| compound | symmetry | method | result |
|---|---|---|---|
| rubidium oxalate | P2<sub>1</sub>/c, #14 | DFT (r2SCAN) | elastic constant C<sub>44</sub> 9.3 GPa; elastic constant C<sub>55</sub> 10.8 GPa; elastic constant C<sub>66</sub> 11.3 GPa; elastic constant C<sub>15</sub> -2.9 GPa; elastic constant C<sub>25</sub> -0.3 GPa; elastic constant C<sub>35</sub> 0.5 GPa |
| KMnHP<sub>3</sub>O<sub>10</sub> | P-1, #2 | r²SCAN+U | elastic constant C<sub>24</sub> 0.0 GPa; elastic constant C<sub>25</sub> -1.0 GPa; elastic constant C<sub>26</sub> -1.0 GPa; elastic constant C<sub>34</sub> 15.6 GPa; elastic constant C<sub>35</sub> -15.8 GPa; elastic constant C<sub>36</sub> -9.3 GPa |
| Ca6RuN5 | Cmcm | DFT (r2SCAN) | elastic constant C<sub>44</sub> 21.8 GPa; elastic constant C<sub>55</sub> 6.3 GPa; elastic constant C<sub>66</sub> 32.3 GPa |
| Li<sub>4</sub>PbPdO<sub>6</sub> | C2, #5 | DFT (r2SCAN) | elastic constant C<sub>11</sub> 205 GPa; elastic constant C<sub>12</sub> 68.0 GPa; elastic constant C<sub>13</sub> 45.8 GPa; elastic constant C<sub>22</sub> 166 GPa; elastic constant C<sub>23</sub> 38.6 GPa; elastic constant C<sub>33</sub> 162 GPa |
| Ca<sub>2</sub>LaGa<sub>4</sub> | Immm, #71 | DFT (r2SCAN) | elastic constant C<sub>11</sub> 125 GPa; elastic constant C<sub>12</sub> 22.9 GPa; elastic constant C<sub>13</sub> 27.4 GPa; elastic constant C<sub>22</sub> 75.6 GPa; elastic constant C<sub>23</sub> 36.4 GPa; elastic constant C<sub>33</sub> 92.9 GPa |
| Sc5ZrRh6 | Cmmm | DFT (r2SCAN) | elastic constant C<sub>11</sub> 218 GPa; elastic constant C<sub>12</sub> 105 GPa; elastic constant C<sub>13</sub> 133 GPa; elastic constant C<sub>22</sub> 217 GPa; elastic constant C<sub>23</sub> 134 GPa; elastic constant C<sub>33</sub> 200 GPa |
| C<sub>14</sub>H<sub>28</sub>Cu<sub>2</sub>O<sub>20</sub> | P-1, #2 | r²SCAN+rVV10 | elastic constant C<sub>44</sub> 15.5 GPa; elastic constant C<sub>55</sub> 15.4 GPa; elastic constant C<sub>66</sub> 16.0 GPa; elastic constant C<sub>14</sub> -2.1 GPa; elastic constant C<sub>15</sub> 7.0 GPa; elastic constant C<sub>16</sub> 6.9 GPa |
| Sn3Se2S | Immm | r²SCAN+rVV10 | elastic constant C<sub>44</sub> 17.2 GPa; elastic constant C<sub>55</sub> 67.2 GPa; elastic constant C<sub>66</sub> 19.2 GPa |